Q: What does rMS-RPBEl give for ZrTeS2 (Pm) (remark: doubtful: it includes the strain energy of another functional's geometry)?
A: The energy of mixing from ZrS3 and ZrTe3 in the P21/m structure is 86.81 meV/atom.